First-principles data

formula; space group; method; remark; result
Rb3K2NaBr6; C2/m; r2SCAN+rVV10; -; "energy above the convex hull 18 meV atom⁻¹; atomization energy per atom 3.13 eV per atom; mass per unit volume 3.24 g cm⁻³"
hexagonal Cr₄ZnC₂P; P-6m2; r²SCAN; -; atomic volume 12 Å3/atom
monoclinic ZnInGaSe₂S₂; C2; HSE; -; theoretical VBM–CBM gap 2.5 eV
orthorhombic YCrFe₁₁; Imm2; r²SCAN; -; "Y 4d electron count per atom (filled states) 2.4; Y 4d-band center vs. EF (occupied states) -2.43 eV; Cr 3d electron count per atom (filled states) 4.9; Cr 3d-band center vs. EF (occupied states) -2.92 eV; Fe 3d electron count per atom (filled states) 6.7; Fe 3d-band center vs. EF (occupied states) -2.61 eV"
tetragonal CaNbIr; P4/nmm; r²SCAN; -; "reflectance dip wavelength 450 nm; minimum reflectance of the dip 33 %"
orthorhombic ZrFe₂SiC; Cmcm; r²SCAN; metallic, and in good metals electrons carry most of the heat; "bulk/shear modulus ratio 2.07; vl 6.74 km s⁻¹; S-wave velocity VS 3.66 km s⁻¹; mean sound speed 4.08 km s⁻¹; Debye temperature (ΘD) 523 K; glass limit of κ_lat 1.4 W m-1 K-1"
tetragonal Y₅BS₄; I4/m; r²SCAN; -; "average Bader volume per Y atom 15.2 Å^3; average Bader volume per B atom 25.6 Å^3; average Bader volume per S atom 27.0 Å^3"
tetragonal ordered RbBr₀.₈Cl₀.₂; I4/mmm; r2SCAN+rVV10; -; formation energy from the elements -2.0 eV per atom
Cu2CdSiSe2S2; C2; r²SCAN; -; E(VB) − E(VB−1) 0.01 eV
Rb3PmEr2S6; C2/m; r2SCAN+rVV10; -; "electron effective mass along the b axis 0.49 m0; electron effective mass along the a axis 0.49 m0; effective mass of electrons along the ab-plane normal 0.68 m0"
ZrTa2Si; Cmcm; r²SCAN; -; atomic volume 18 Å3/atom
tetragonal Ag₂InBSe₄; I-4; GW (G₀W₀@r2SCAN); -; "theoretical smallest direct band-gap energy Eg,dir 1.66 eV; QP weight at the VBM 0.76; quasiparticle renormalization factor Z at the CBM 0.79; theoretical Eg^SOC 1.55 eV; theoretical smallest direct gap including spin–orbit coupling (SOC) 1.61 eV"